DFT results

Q: What does r²SCAN+D3(BJ) give for In_Pt in Cu3Au-type TiPt₃ (4.17% In)?
A: The density of states within about 0.4 eV of the Fermi level is 0.871 states/eV per atom.

Q: What does HSE06 give for vanadium incorporated on the Hf sublattice (site 1 of 3) in Hf₃SnO₈ (#3) (1 in 6) (remark: doubtful: it includes the strain energy of another functional's geometry)?
A: The substitution energy is 3.80 eV.

Task: estimate the r2SCAN result for neutral Ta_Nb (site 1 of 2) in Ta₂Nb₂TiC₅ (#160) (40-atom cell, from the pure elements).
Answer: formation energy -0.11 eV

Task: estimate the HSE12s result for Mo_Pt in Cr3Si-type Nb₃Pt (1 in 8).
Answer: density of states within about 0.4 eV of the Fermi level 0.778 states/eV per atom

Q: What does r²SCAN+SOC give for neutral Vac_La in La₂Ru₃RhGe₄ (#115) (30-atom cell, from the pure elements) (remark: doubtful: it includes the strain energy of another functional's geometry)?
A: The formation energy is 4.74 eV.

Q: What does HSE06 give for As_S (site 1 of 3) in α′-digallium trisulfide (#9) (1 in 24)?
A: The calculated widest gap near the Fermi level is 1.419 eV, the calculated gap between filled and empty levels is 1.200 eV, the net spin moment of the cell is 1 μB and the largest spin moment on one atom is 0.431 μB.
When undoped Ga2S3 (Cc) is measured, the band gap is 3.2 eV.

Q: What does r2SCAN give for neutral Vac_La in Cs₂LaLuS₄ (#164) (32-atom cell, from the pure elements)?
A: The formation energy is 10.63 eV.

Q: What does HISS give for neutral Vac_Nb (site 2 of 5) in TaNb₁₄Rh (#123) (32-atom cell)?
A: The density of states within about 0.4 eV of the Fermi level is 0.834 states/eV per atom.

Task: estimate the r2SCAN result for La₂Au₂Al(1 0 0) surface (#127) (11.8 Å film).
Answer: surface energy 1.13 J/m²

Q: What does PET-OMat-S (machine-learned potential) give for HfZrNb₂Sn₂ (#107)?
A: The formation energy is -0.35 eV per atom.

Q: What does r2SCAN give for Si_Al (6-fold site) in Sc₃Cu₂Al₇ (#12) (1 in 21)?
A: The substitution energy is 0.17 eV.

Task: estimate the HSE06 result for neutral Vac_Se in SnZnSeTe (#8) (36-atom cell).
Answer: calculated widest gap near the Fermi level 0.658 eV and calculated gap between filled and empty levels 0.658 eV

Task: estimate the LDA result for Fe_Ru in elemental ruthenium (1 in 36).
Answer: density of states within about 0.4 eV of the Fermi level 0.811 states/eV per atom, spin polarisation near the Fermi level -0.11 %, net spin moment of the cell 0.710 μB and largest spin moment on one atom 0.831 μB

Q: What does r2SCAN give for Ca₅Pb₃ (#193)?
A: The density of states within about 0.4 eV of the Fermi level is 0.596 states/eV per atom.

Task: estimate the HSE06 result for Fe_Ga (site 1 of 6) in InGa₆P₃As₄ (#160) (1 in 18).
Answer: calculated gap between filled and empty levels 0.870 eV, net spin moment of the cell 5 μB and largest spin moment on one atom 3.824 μB

Q: What does r2SCAN give for Cd₃ZnSe₃Te(0 1 0) surface (#8) (8.6 Å film)?
A: The ionization energy is 5.93 eV.

Task: estimate the optPBE-vdW result for InAu₇Ge₂ (#139) (remark: doubtful: it includes the strain energy of another functional's geometry).
Answer: formation energy 0.06 eV per atom

Task: estimate the rVV10 result for a neutral Bi interstitial in Zr6BiSb (Pm-3) (32-atom cell, from the pure elements) (remark: doubtful: it includes the strain energy of another functional's geometry).
Answer: formation energy 3.70 eV

Task: estimate the HISS result for a slab model of the (001) surface of Pt₃AgCu₈ (about 13 Å thick ({111} on the underlying cubic axes), with Co for the outermost Cu) (remark: doubtful: the cells may differ in a second way, such as a distortion that only some of them made, so their differences needn't come from the stated change).
Answer: density of states within about 0.2 eV of the Fermi level 0.270 states/eV per atom

Q: What does PET-OMat-S (machine-learned potential) give for Nb₄NiP (#124)?
A: The volume is 15.9 Å³ per atom.

Task: estimate the PET-OMat-S (machine-learned potential) result for Au_Mo (site 2 of 2) in molybdenum mononitride (#194) (1 in 16).
Answer: substitution energy 5.25 eV

Task: estimate the SevenNet-l3i5 (machine-learned potential) result for the (1 0 0) face of cherepanovite (rhodium monoarsenide) (5.6 Å film).
Answer: surface energy 1.14 J/m²

Q: What does r²SCAN+rVV10 give for BaCo₂O₃ (#10)?
A: The volume is 14.5 Å³ per atom.

Q: What does PBEsol give for VSiSb(1 0 0) surface (#129) (5.3 Å film)?
A: The spin polarisation near the Fermi level is -15.95 % and the largest spin moment on one atom is 0.907 μB.

Q: What does HSE06 give for Ba₃GeO (#140)?
A: The lattice constant a is 7.575 Å, the lattice constant c is 10.78 Å, the density is 5.377 g/cm³, the mean distance to the nearest neighbour is 2.859 Å and the mean distance from Ge to its 8 nearest neighbours is 3.616 Å.

Task: estimate the optPBE-vdW result for MoReS3Se (Cm).
Answer: density of states within about 0.2 eV of the Fermi level 0.498 states/eV per atom

Task: estimate the HSE06 result for neutral Vac_S (site 2 of 3) in InGaS₃ (#169) (30-atom cell, from the pure elements).
Answer: formation energy 2.16 eV

Q: What does r2SCAN give for CoCuPt2NiAl5 (Amm2)?
A: The formation energy is -0.68 eV per atom.

Task: estimate the SevenNet-l3i5 (machine-learned potential) result for neutral Vac_Se (site 5 of 5) in Zr₂Sn₂S₃Se₅ (#156) (36-atom cell, from the pure elements) (remark: doubtful: it includes the strain energy of another functional's geometry).
Answer: formation energy 2.44 eV

Task: estimate the r2SCAN result for Zr₅NO₂(1 0 0) surface (#15) (10.1 Å film).
Answer: mean distance to the nearest neighbour 2.202 Å, distance between the film's outermost nuclei 8.829 Å and shortest distance between two atoms 2.135 Å

Q: What does PET-OMAD-S (machine-learned potential) give for HfTa3C2 (C2/m)?
A: The volume is 14.1 Å³ per atom.

Q: What does PBEsol give for Li₃Al₂GaO₆ (#8)?
A: The formation energy is -2.29 eV per atom.